DFT results

crystal	case	theory	remark	O 1s BE shift (initial state only) vs. mean O BE of the defect-free film [eV]	initial-state O 1s core-level binding energy shift relative to the same atom in the defect-free structure [eV]
InGaZnO4 (amorphous, quench rate = 3 K/ps)	O atom (bonded to 2 Ga and 1 Zn; 3.14 Å from the defect) at an O vacancy holding one H (charge -1; as H on metal; the missing O was bonded to 1 In, 1 Ga and 1 Zn; nearest metals In at 1.7 Å, Ga at 1.8 Å, Zn at 2.1 Å, Zn at 2.8 Å and Ga at 3.1 Å)	r²SCAN	not checked against measurements; a learned potential made the glass; metals trap two of the electrons, and in HSE06 such forms are almost never as stable as charge +1; without the cell's charged background, about 0.2 eV higher per unit of positive charge; with the core hole its sign may differ	-0.44	-0.04